α-cristobalite SiO2(101) slab bearing 4.9 single silanols (≡Si-OH) per square nanometer of surface, band of the rock of CH3 bonded to Si (mixed with the antisymmetric Si-C stretch of CH3 bonded to Si; the 2nd highest in wavenumber of 3 such; 2 modes per cell) at the reacting site before the step O-SiMe3* + ZrCp(NMe2)3 → O-Zr(C5H5)(NMe2)2* + SiMe3(NMe2) (earlier: SiMe3(NMe2) binds at O-H and loses NMe2 as HNMe2), 1.6 nm² cell
functional: rev-vdW-DF2
remark: not checked against measurements
I_IR per cell (E ⊥ surface): 0.2 km/mol